Relaxed structures from a DFT study of the gas-phase protolysis ScCp2Cl + HCl → ScCpCl2 + CpH

They can include metastable forms and fragments. Learned potentials proposed many of the starting structures.

The products' complex (10 C, 2 Cl, 11 H and 1 Sc atoms, singlet), relaxed in ωB97X-D3(BJ):
24
pbc="F F F"
Sc 0.53 -0.263 0.65
C 2.791 -0.498 -0.177
H 3.367 -1.337 0.211
C 2.695 0.79 0.407
H 3.186 1.117 1.323
C 1.796 1.559 -0.371
H 1.493 2.586 -0.164
C 1.344 0.748 -1.442
H 0.663 1.057 -2.235
C 1.951 -0.527 -1.318
H 1.788 -1.388 -1.966
C -1.59 -0.421 -1.108
H -1.244 -0.623 -2.123
C -1.682 0.925 -0.491
H -1.412 1.86 -0.985
C -2.17 0.8 0.768
H -2.339 1.605 1.484
C -2.471 -0.65 1.044
H -3.56 -0.789 1.187
C -2.024 -1.345 -0.215
H -2.067 -2.424 -0.364
Cl 0.595 -2.545 1.188
Cl 0.358 0.8 2.735
H -1.996 -1.038 1.962

The reactants' complex (10 C, 2 Cl, 11 H and 1 Sc atoms, singlet), relaxed in ωB97X-D3(BJ):
24
pbc="F F F"
Sc -0.057 -0.094 0.407
C 0.933 -1.191 -1.543
H 1.585 -0.626 -2.21
C -0.477 -1.317 -1.657
H -1.101 -0.858 -2.424
C -0.929 -2.137 -0.595
H -1.965 -2.402 -0.381
C 0.198 -2.521 0.174
H 0.174 -3.123 1.081
C 1.347 -1.942 -0.416
H 2.369 -2.04 -0.053
C 0.007 2.25 1.112
H 0.322 2.473 2.131
C 0.858 2.13 -0.021
H 1.941 2.262 -0.026
C 0.054 1.804 -1.136
H 0.405 1.643 -2.155
C -1.29 1.697 -0.693
H -2.153 1.451 -1.312
C -1.317 1.995 0.693
H -2.195 1.974 1.337
Cl -1.259 -0.711 2.482
Cl 1.899 -0.221 2.387
H 0.651 -0.495 2.817
